triclinic C15H13NO4 (P-1, triclinic) by HSE06 -> computed band gap 3.51 eV
Na2HfTeO6 (R-3) by r2SCAN -> computed band gap 3.72 eV
trigonal CrMgF6 (P312, trigonal) by HSE06 -> computed band gap 3.14 eV
monoclinic BiHF10B2 (P21/m, monoclinic) by HSE06 -> computed band gap 7.69 eV
tetragonal Nd4Na5Ge4O16F (I-4, tetragonal) by HSE06 (remark: 4f levels left out) -> computed band gap 5.62 eV
AgGaMo2O8 (P-3m1) by r2SCAN -> computed band gap 3.37 eV
tetragonal AlGa2RuBa (P4/mmm, tetragonal) by r2SCAN -> computed band gap 0.00 eV
monoclinic CrCoNaSe3 (P21/m, monoclinic) by HSE06 -> computed band gap 0.75 eV
Ca3Ac2UAs6 (C2/m) by r2SCAN+rVV10 -> computed band gap 0.54 eV
trigonal ScGdCs2S4 (P-3m1, trigonal) by HSE06 -> computed band gap 2.87 eV
triclinic U3NiO10 (P-1, triclinic) by HSE06 -> computed band gap 3.41 eV
monoclinic NaLiNiPO4F (P21/c, monoclinic) by HSE06 -> computed band gap 5.75 eV
orthorhombic PdNiLa2 (Amm2, orthorhombic) by r2SCAN -> computed band gap 0.00 eV
orthorhombic Nd(HSeO3)(SeO3)·2H2O (P212121, orthorhombic) by HSE06 (remark: 4f levels left out) -> computed band gap 6.16 eV
Na2NpSnSe4 (P2/m) by HSE06 -> computed band gap 0.87 eV
monoclinic Ti2CaO5 (C2, monoclinic) by r2SCAN -> computed band gap 2.51 eV
orthorhombic Ti6PtN4 (Cmcm, orthorhombic) by HSE06 -> computed band gap 0.00 eV
Tl4MnI7 (P21/m) by r2SCAN+U+rVV10 -> computed band gap 0.00 eV
monoclinic Sc6PSe3S2 (C2/m, monoclinic) by r2SCAN -> computed band gap 0.00 eV
FeCo3Ga4 (P4/mmm) by r2SCAN -> computed band gap 0.00 eV
monoclinic Cr3Sr8N8 (C2/m, monoclinic) by r2SCAN -> computed band gap 0.20 eV
tetragonal Be4BaLi2O6 (P4/ncc, tetragonal) by HSE06 -> computed band gap 6.90 eV [experiment: band gap = 3.8 eV (undoped)]
tetragonal NbTaScO6 (P42nm, tetragonal) by r2SCAN -> computed band gap 0.43 eV
KGe (I41/acd) by HSE06 -> computed band gap 1.48 eV
cubic WVSr2O6 (Fm-3m, cubic) by HSE06 -> computed band gap 0.87 eV
monoclinic Ni(NO3)2·2H2O (P21/c, monoclinic) by HSE06 -> computed band gap 4.98 eV
monoclinic K6I5Br (C2/m, monoclinic) by HSE06 -> computed band gap 5.02 eV
monoclinic MnBi3O7 (Pm, monoclinic) by HSE06 -> computed band gap 1.23 eV
triclinic C11H10AuCl4N (P-1, triclinic) by HSE06 -> computed band gap 1.76 eV
monoclinic Zn2Pt2Mg (C2/m, monoclinic) by r2SCAN -> computed band gap 0.00 eV
monoclinic Pd2MgK2O6 (C2/m, monoclinic) by HSE06 -> computed band gap 3.24 eV
trigonal NpCaRbCl6 (P-31c, trigonal) by r2SCAN+rVV10 -> computed band gap 1.90 eV